Computed values

Compound & Symmetry & System & Theory & Remark & Result \\
\hline
gas-phase reaction WCl6 + HF → WFCl5 + HCl & - & - & transition-state theory on CCSD(T)//PBE0-D3(BJ) & not checked against measurements; the barrier from the reactants' complex may be much higher & log10 of the pseudo-first-order rate constant in s⁻¹ at 100 Pa of co-reactant and 200 °C -6.7; log10 of the pseudo-first-order rate constant in s⁻¹ at 100 Pa of co-reactant and 300 °C -4.9; log10 of the pseudo-first-order rate constant in s⁻¹ at 100 Pa of co-reactant and 400 °C -3.6 \\
alpha-quartz SiO2 & P3221, trigonal & defect pair of Si-site B and the F interstitial, in its lowest form at each charge & DD-r2SCAN & the supercell may bias an open shell's anisotropy; not checked against measurements & lowest principal value of the elastic dipole tensor for q = -1, E_F = E_VBM (positive = expansive) -2.0 eV; intermediate principal value of the elastic dipole tensor (positive = expansive) for charge state -1, Fermi level at the VBM 2.1 eV; largest eigenvalue of the defect force-dipole tensor at charge -1, with the Fermi level at the valence band edge (positive when the defect expands the lattice) 3.8 eV \\
gas-phase reaction vtms → Si(CH3)2(CHCH2) + CH3 & - & vtms: vinyltrimethylsilane, SiC5H12 & ωB97M-V//PBE0-D3(BJ) & - & heat of reaction, ΔH, at 298 K 387.5 kJ/mol \\
amorphous InGaZnO_x (In/Ga/Zn molar ratio 2/1/2) & - & In atom (bonded to 6 O; 3.59 Å from the defect) at an O vacancy holding two H (charge +2; as one H on metal and a hydroxyl; the missing O was bonded to 1 In, 1 Ga and 2 Zn; nearest metals Zn at 1.8 Å, Zn at 2.0 Å, Ga at 2.2 Å, In at 2.9 Å and Zn at 3.3 Å) & LAK on r2SCAN geometries & such values missed their lab check, which had only other elements; a learned potential made the glass; the sign means little, as η is near 1 & quadrupole coupling constant C_Q of ¹¹⁵In 134 MHz \\
orthorhombic Hf0.5Zr0.5O2(100) on amorphous SiO2 & - & O atom (bonded to 2 Zr at 2.04 to 2.08 Å and 1 Hf at 2.15 Å; 1.9 Å into the orthorhombic Hf0.5Zr0.5O2 from the interface) in a stack & r2SCAN ΔSCF on HSE06 geometries & atoms' shifts narrowly missed their lab check; one small model of the interface; the alloy is an ordered stand-in & O 1s core-electron binding-energy shift ΔE_b against the site-averaged value inside orthorhombic Hf0.5Zr0.5O2 -0.19 eV \\
gas-phase dissociation AsH(SiH3)⁺ (rearranged) → AsH⁺ + SiH3 & - & - & ωB97M-V//ωB97X-D3(BJ) & not checked against measurements & D(0 K) 4.02 eV \\
amorphous InGaZnO_x (In/Ga/Zn molar ratio 1/3/2) & - & Ga atom (bonded to 4 O at 1.86 to 1.90 Å), defect-free, quenched sample 2 & r2SCAN with semicore states & such values missed their lab check; a learned potential made the glass & ⁷¹Ga quadrupole coupling C_Q (eQV_zz/h) -19.0 MHz \\
amorphous InGaZnO_x (In/Ga/Zn molar ratio 2/1/1) & - & In atom (bonded to 5 O; 3.02 Å from the defect) at interstitial H (charge +1; as a hydroxyl; nearest metals Ga at 2.5 Å, Zn at 2.6 Å, In at 2.7 Å, Zn at 2.8 Å and In at 3.0 Å) & LAK on r2SCAN geometries & such values missed their lab check, which had only other elements; a learned potential made the glass; includes a lasting rearrangement of the glass & quadrupole coupling constant C_Q of ¹¹⁵In 199 MHz \\
alpha-Ga2O3 & R-3c & Zr on Ga's site & r2SCAN with HSE06 band edges & this method missed its lab check & maximum stable charge state, q_max 1 e; lowest stable net charge 0.00 e \\
β-Si3N4 & - & defect pair of Si-site B and a vacant N site, charge +2, on the N site with 3 Si at 1.73 Å, atom: B with 3 N at 1.47 to 1.50 Å, part of the defect & DFT-r2SCAN & - & ground-state partial charge on boron from Bader analysis 2.22 e \\
α-Al2O3 & - & Al-site Ru, charge -1, no free-carrier scattering, 1e20 defects/cm³, 300 K, relaxation-time approximation & HSE06 (partly with r2SCAN force constants) + T-matrix and Boltzmann transport & the same calculation in r2SCAN missed its lab check on dopants that give free carriers; the defect's scattering is probably a little low & phonon frequency at 50% thermal conductivity accumulation 4.0 THz; MFP below which phonons contribute 50% of the lattice thermal conductivity 47 nm \\
wz-GaN with a cation-site In concentration of 33.3% & - & (0001) film at 0% biaxial strain, one quasi-random Ga32In16N48 cell & r2SCAN+rVV10 & not checked against measurements & squared thickness-mode coupling factor k_t² 2.7 % \\
gaseous InMe2(AsH3) & - & name: (arsine)dimethylindium & ωB97M-V//ωB97X-D3(BJ) & not checked against measurements & IE_v 6.20 eV; adiabatic ionization energy (AIE) 5.29 eV; EA_v 0.60 eV; electron affinity E(optimized neutral) − E(optimized anion) 1.21 eV; negative-ion vertical detachment energy 1.60 eV \\
anatase TiO2(101) with 2.6 HCl per nm² adsorbed on the clean surface & - & removal of one surface atom as H2O(g), 1.16 nm² cell & rev-vdW-DF2//r2SCAN+rVV10 & not checked against measurements; an upper bound & lowest-energy removal cost among the sites examined, any ligands taken off the surface 1.16 eV \\
gaseous HfCp(OMe)2 & - & name: (cyclopentadienyl)dimethoxohafnium & r2SCAN-D4//ωB97X-D3(BJ) & not checked against measurements & IE_v 5.85 eV; adiabatic ionization energy (AIE) 5.72 eV \\
H/GaN(0001), with the reaction site excluded from the H coverage & - & reaction NH3(g) + CH3* → NH2* + CH4(g) (exchange with a surface group; the molecule's H atom bonds to the surface group's C atom, and the rest of the molecule stays on the surface) at a surface Sc atom next to Ga, H on three top atoms in four, a neighbouring Ga bears H, 1.05 nm² cell & transition-state theory on ωB97M-V//r2SCAN+rVV10 & not checked against measurements & lg(k/s⁻¹), adsorbed state → TS, at 700 °C 9.7; lg(k/s⁻¹), adsorbed state → TS, at 900 °C 10.1; lg(k/s⁻¹), adsorbed state → TS, at 1100 °C 10.5 \\
pseudomorphic Re on Pd(111) & - & - & r2SCAN+rVV10 & - & ε_∥ vs. own hcp (0001) (+ tensile, − compressive) 0.0 % \\
gaseous Rh(cod)I & - & cod: 1,5-cyclooctadiene & ωB97X-D3(BJ) & - & permanent dipole moment 6.06 D \\
Mo(C2H5)F2* → Mo(C2H5)F* + F* on Mo(110) & - & - & optB88-vdW//rev-vdW-DF2 & the same calculation in rev-vdW-DF2 missed its lab check; the saddle has no imaginary mode on a rigid slab & intrinsic activation energy of the surface step, from the adsorbed reactant 0.44 eV \\
amorphous In-Ga oxide (In:Ga = 3:1) & - & O atom (bonded to 3 In; 3.70 Å from the defect) at an O vacancy (charge +2; the missing O was bonded to 3 In and 1 Ga; nearest metals In at 2.4 Å, In at 2.4 Å, In at 2.7 Å, Ga at 3.0 Å and Ga at 3.5 Å) & DFT-r2SCAN & such values missed their lab check; a learned potential made the glass; includes a lasting rearrangement of the glass & ¹⁷O quadrupolar coupling constant C_Q 4.21 MHz; η_Q 0.84 \\
unsupported 5-cation-layer Hf0.5Zr0.5O2 (101) slab cleaved from the tetragonal P42/nmc phase & - & indexed on a 3.6 × 3.6 × 5.2 Å cell, Hf and Zr in alternate planes, with 3 NH3 taken up on each face per 45 Å² cell & PBEsol on r2SCAN+rVV10 geometries & not checked against measurements; it may have no barrier to the lower form; some molecules are loosely bound and turn easily; sensitive to the arrangement of H; only metastable & abs. face-to-face vacuum-level offset 0.39 eV \\
reaction SiF(NH2)3(g) → SiF(NH2)2(g) + NH2(g) & - & - & r2SCAN-D4//ωB97X-D3(BJ) & not checked against measurements & bond dissociation energy D_0 4.59 eV \\
WC-type MoC & - & - & r2SCAN + Boltzmann transport with electron-phonon scattering & this method missed its lab check & phonon-limited electrical resistivity along a at 295 K 7.60 μΩ-cm; phonon-limited electrical resistivity along c at 295 K 9.85 μΩ-cm; electron-phonon resistivity ρ_e-ph at 295 K (inverse of the orientationally averaged conductivity) 8.23 μΩ-cm; electron mean free path λ at 295 K, from the ρλ product and the phonon-limited resistivity 21.0 nm \\
3C-SiC (F-43m) containing 1.8×10²¹ cm⁻³ of substitutional As_C (3.7% of the C sublattice) & - & periodic array of neutral dopants, at the undoped r2SCAN lattice, no spin-orbit coupling & DFT-r2SCAN & not checked against measurements & doping-induced shift of the lowest VBM-derived level -0.502 eV; spectral weight of the lowest VBM-derived level 16 %; ΔE on doping of the 2nd-lowest split VBM level 0.119 eV; spectral weight carried by the second-lowest component of the split valence band maximum 82 % \\
orthorhombic InAu3 & Pmmn, orthorhombic & r2SCAN structure, axes a < c < b & DFT-r2SCAN & - & specific Sharvin conductance, (111) plane 0.803 ×10¹⁵ S/m² \\
amorphous ternary oxide containing indium and zinc in a mole ratio of 2 to 1 & - & Zn atom (bonded to 5 O at 1.96 to 2.07 Å), defect-free, quenched sample 2 & HSE06 on r2SCAN geometries & such values missed their lab check; a learned potential made the glass & ⁶⁷Zn NQCC (C_Q) -11.2 MHz \\
the reaction RhCl3* + AlH2* → AlH2Cl* + RhCl2* on Rh(111) & - & - & RPBE//rev-vdW-DF2 & a bond is so stretched that an adsorbate may be little more than its pieces; only an estimate, as no saddle converged & energy barrier measured from the isolated adsorbed reactants 0.17 eV \\
the reaction AlH(CH3)Cl* → AlHCl* + CH3* on Al-terminated γ-TiAl(110) & - & - & optB88-vdW//rev-vdW-DF2 & the same calculation in rev-vdW-DF2 missed its lab check & intrinsic activation energy of the surface step, from the adsorbed reactant 0.49 eV; E_TS relative to the gas-phase reactant -1.27 eV \\
amorphous Si36F8O68 representing fluorosilicate glass (SiOF) with 7 at.% F & - & reaction Si-O + H2 → Si-H + H-O of one molecule with one Si-O bond, mean over 3 typical bonds & rev-vdW-DF2 on r2SCAN+rVV10 geometries & the same calculation in r2SCAN+rVV10 missed its lab check on reaction energies; the glass is a bond-switching model & reaction energy relative to the gas-phase molecule and the pristine glass (negative = exothermic) 1.14 eV \\
Lu3Ru & Pnma & r2SCAN structure, axes c < a < b & DFT-HSE06 & - & Fermi velocity averaged over the Fermi surface 3.31 ×10⁵ m/s \\
cyclo[CCH(O)CHCHCHCH] adsorbed on Ir(211) & - & - & rev-vdW-DF2 & - & shortest interfacial O–Ir bond, adsorbate O to surface Ir 1.98 Å; shortest interfacial C–Ir bond, adsorbate C to surface Ir 2.06 Å; adsorbate O–C bond length 1.41 Å; longest intra-adsorbate C-C bond length 1.56 Å \\
MoF5 adsorbate on a Mo/Si-terminated (110) slab of tetragonal MoSi2 & - & - & detailed balance with unit sticking on RPBE//rev-vdW-DF2 & the same calculation in rev-vdW-DF2 missed its lab check on binding energies & log10 k_des(200 °C) in s⁻¹ -3.1; log10 k_des(300 °C) in s⁻¹ 0.6; log10 k_des(400 °C) in s⁻¹ 3.3 \\